Calculated properties

InGaZnO$_4$ in a low-density amorphous state at 5.24 g/cm³, O atom (bonded to 2 Ga and 1 Zn; 3.81 Å from the defect) at interstitial H (charge +1; as a hydroxyl; nearest metals Ga at 2.4 Å, Ga at 2.5 Å, Zn at 2.9 Å, Zn at 3.1 Å and Ga at 3.2 Å); DFT-r2SCAN (remark: not checked against measurements; a learned potential made the glass; without the cell's charged background, about 0.2 eV higher per unit of positive charge; with the core hole its sign may differ); initial-state O 1s core-level binding energy shift relative to the O average in the defect-free film: 0.21 eV; initial-state contribution to the O 1s binding energy shift, referenced to the same atom with no defect present: 0.05 eV